DFT results

1. Ti5Si3 (space group P63/mcm), N migration by the interstitial mechanism, in the fastest direction, along [001], under 1 bar of N2, as if the solution stayed dilute and no compound formed: PBEsol + harmonic transition-state theory on rescaled r²SCAN geometries and vibrations (remark: not checked against measurements; beyond the dilute limit, so only a formal value) log10 permeability in atoms/(m·s) at 100 °C 28.3, log10 permeability in atoms/(m·s) at 400 °C 23.4, log10 permeability in atoms/(m·s) at 800 °C 21.2
2. hexagonal WC (space group P-6m2), migration of the nitrogen interstitial, N on the C site with that C atom displaced, fastest direction (nearly isotropic), 1 bar each of NH₃ and H₂, dilute limit, no compound formation: RPBE + harmonic transition-state theory on rescaled r²SCAN geometries and vibrations (remark: not checked against measurements; a lower path may have been missed) log10 permeability in atoms/(m·s) at 100 °C -71.6, log10 permeability in atoms/(m·s) at 400 °C -28.9, log10 permeability in atoms/(m·s) at 800 °C -8.8
3. MoN (space group Pnma), F migration by the interstitial mechanism, in the fastest direction, along [010], under 1 bar of F2, as if the solution stayed dilute and no compound formed: r²SCAN+rVV10 + harmonic transition-state theory on rescaled r²SCAN geometries and vibrations (remark: not checked against measurements; the defect's cell may have distorted, which slightly raises its energy; the small cell strains the saddle, raising its energy) log10 permeability in atoms/(m·s) at 100 °C -25.7, log10 permeability in atoms/(m·s) at 400 °C -6.5, log10 permeability in atoms/(m·s) at 800 °C 2.4
4. Nb (space group Im-3m), F migration by the interstitial mechanism, under 1 bar of F2, as if the solution stayed dilute and no compound formed: r²SCAN+rVV10 + harmonic transition-state theory on rescaled r²SCAN geometries and vibrations (remark: not checked against measurements; beyond the dilute limit, so only a formal value) log10 permeability in atoms/(m·s) at 100 °C 41.9, log10 permeability in atoms/(m·s) at 400 °C 31.3, log10 permeability in atoms/(m·s) at 800 °C 26.4
5. tetragonal TiAlN₂ (space group I4₁/amd), migration of the bromine interstitial, Br on the N site with that N atom displaced, fastest direction, in the (001) plane, 1 bar each of HBr and H₂, dilute limit, no compound formation: PBEsol + harmonic transition-state theory on rescaled r²SCAN geometries and vibrations (remark: not checked against measurements; the small cell strains the interstitial, raising its energy; the small cell strains the saddle, raising its energy; one saddle of the network is mostly a move of host atoms, with an assumed prefactor; a lower path may have been missed) log10 permeability in atoms/(m·s) at 100 °C -172.4, log10 permeability in atoms/(m·s) at 400 °C -88.4, log10 permeability in atoms/(m·s) at 800 °C -49.4
6. cubic Mo₃Si (space group Pm-3n), migration of the nitrogen interstitial, in 1 bar NH₃ + 1 bar H₂, dilute limit assumed, compound phases excluded: r²SCAN+rVV10 + harmonic transition-state theory on rescaled r²SCAN geometries and vibrations (remark: not checked against measurements) log10 permeability in atoms/(m·s) at 100 °C -25.9, log10 permeability in atoms/(m·s) at 400 °C -3.6, log10 permeability in atoms/(m·s) at 800 °C 6.9
7. NbAl3 (space group I4/mmm), P migration by the interstitial mechanism, in the fastest direction, within the (001) plane, under 1 bar each of PH3 and H2, as if the solution stayed dilute and no compound formed: PBEsol + harmonic transition-state theory on rescaled r²SCAN geometries and vibrations (remark: not checked against measurements) log10 permeability in atoms/(m·s) at 100 °C -35.9, log10 permeability in atoms/(m·s) at 400 °C -9.6, log10 permeability in atoms/(m·s) at 800 °C 2.8
8. tetragonal Ti₂N (space group P4₂/mnm), migration of the sulfur interstitial, S on the N site with that atom kicked out in the ground state, along the fastest diffusion direction, [001], H₂S and H₂ at 1 bar each, assuming a dilute solution and no compound formation: RPBE + harmonic transition-state theory on rescaled r²SCAN geometries and vibrations (remark: not checked against measurements; the lowest interstitial has a host atom off its site, which may take a high barrier to reach; in the undisturbed crystal it would dissolve less, bind to vacancies more strongly and perhaps move faster; one saddle of the network is mostly a move of host atoms, with an assumed prefactor; reaching this path from the most stable site may cost more) log10 permeability in atoms/(m·s) at 100 °C 4.1, log10 permeability in atoms/(m·s) at 400 °C 10.8, log10 permeability in atoms/(m·s) at 800 °C 14.0
9. cubic CoSi₂ (space group Fm-3m), migration of the argon interstitial, Ar_Co at rest (Co ejected), p(Ar) = 1 bar, infinite dilution, compound formation suppressed: PBEsol + harmonic transition-state theory on rescaled r²SCAN geometries and vibrations (remark: not checked against measurements; the small cell strains the saddle, raising its energy; one saddle of the network is mostly a move of host atoms, with an assumed prefactor; an unconverged hop may be higher; a lower path may have been missed) log10 permeability in atoms/(m·s) at 100 °C -119.8, log10 permeability in atoms/(m·s) at 400 °C -59.3, log10 permeability in atoms/(m·s) at 800 °C -31.2
10. tetragonal Ta (space group P4₂/mnm), migration of the sulfur interstitial, along the fastest direction [001], p(S₂) = 1 bar, assuming a dilute solution and no compound formation: RPBE + harmonic transition-state theory on rescaled r²SCAN geometries and vibrations (remark: not checked against measurements; beyond the dilute limit, so only a formal value) log10 permeability in atoms/(m·s) at 100 °C 13.4, log10 permeability in atoms/(m·s) at 400 °C 14.9
11. Zr (space group P63/mmc), C migration by the interstitial mechanism, in the fastest direction, within the (001) plane, under 1 bar each of CH4 and H2, as if the solution stayed dilute and no compound formed: RPBE + harmonic transition-state theory on rescaled r²SCAN geometries and vibrations (remark: the same calculation in r2SCAN missed its lab check on diffusivities; beyond the dilute limit, so only a formal value) log10 permeability in atoms/(m·s) at 100 °C 8.7, log10 permeability in atoms/(m·s) at 400 °C 17.3, log10 permeability in atoms/(m·s) at 800 °C 21.6
12. hexagonal TaN (space group P-62m), migration of the argon interstitial, kick-out of N by Ar, fastest direction [001], p(Ar) = 1 bar, dilute limit, no compound formation: PBEsol + harmonic transition-state theory on rescaled r²SCAN geometries and vibrations (remark: not checked against measurements; the small cell strains the interstitial, raising its energy; the small cell strains the saddle, raising its energy; one saddle of the network is mostly a move of host atoms, with an assumed prefactor; a lower path may have been missed) log10 permeability in atoms/(m·s) at 100 °C -198.7, log10 permeability in atoms/(m·s) at 400 °C -103.2, log10 permeability in atoms/(m·s) at 800 °C -58.9